Simulation summary

Calculations on Ir self-diffusion along the coincidence interface of Ir(111) with O-terminated α-quartz SiO2(0001) (commensurate 13:4 interface supercell, rotated 13.9°, SiO2 strained -0.4%/-0.4%) with DFT-r2SCAN (remark: this method missed its lab check; an idealized interface; metastable, as the host can rebuild around the defect) yield an activation energy for Ir vacancy migration along [-101] of 2.15 eV, an activation energy for Ir vacancy migration along [1-21] of 2.15 eV, an Ir self-interstitial Em ∥ [-101] of 2.05 eV and an Ir self-interstitial Em ∥ [1-21] of 2.05 eV.